Ag1 K2 Li1 Se1 Te1 (I2₁2₁2₁, No. 24) by PET-MAD-S 1.6 (machine-learned potential) -> frequency of the lowest Γ-point optical mode (negative values denote imaginary frequencies) 50.24 cm-1
titanium platinum nickel silicide (Ti₂PtNiSi₂) (Pmn2₁, No. 31) by MACE-MPA-0 (machine-learned potential) (remark: without LO-TO splitting) -> highest phonon wavenumber at q = 0 (without LO–TO splitting) 389 cm-1